Compound  System  Theory  Remark  Result
Mo(PF2)2(PF3)3* → Mo(PF2)2(PF3)2* + PF3* on Mo(110)  -  r2SCAN+rVV10//rev-vdW-DF2  the same calculation in rev-vdW-DF2 missed its lab check; a bond is so stretched that an adsorbate may be little more than its pieces; the barrier may be too low, as DFT didn't follow the whole path  activation barrier relative to the adsorbed reactant 0.33 eV
reaction Rh(CH2CHCH2)2* → Rh(CH2CHCH2)* + CH2CHCH2* on Si-terminated MnP-type RhSi(011) (axes b < a < c)  -  RPBE//rev-vdW-DF2  -  activation barrier relative to the adsorbed reactant 0.38 eV
the reaction H2O* → OH* + H* on Ru(0001) precovered with 1.3 PhEt per nm²  1.59 nm² cell, PhEt: ethylbenzene  RPBE//rev-vdW-DF2  -  activation barrier relative to the adsorbed reactant 0.68 eV; Ea,rev (from separately adsorbed products) 0.99 eV
the reaction Rh(acac)(CO)2* → Rh(CO)2* + acac* on Rh(111) precovered with 5.1 O per nm²  1.57 nm² cell, acac: acetylacetonate  optB88-vdW//rev-vdW-DF2  the same calculation in rev-vdW-DF2 missed its lab check on clean surfaces' barriers; the barrier may be too high, as the path starts above the reactants' lowest state  activation barrier relative to the adsorbed reactant 1.39 eV; energy of the activated complex relative to the reactant in the gas phase -1.24 eV; ΔΔE_TS (covered − clean, each vs. gas phase) 1.04 eV